We ran vdW-DF on AlCo₃Cu (P2/m, monoclinic) (remark: doubtful: it includes the strain energy of another functional's geometry) and found that its formation energy referenced to the R3̄m phases of Cu₄Al and Co₄Al is 59.67 meV atom⁻¹.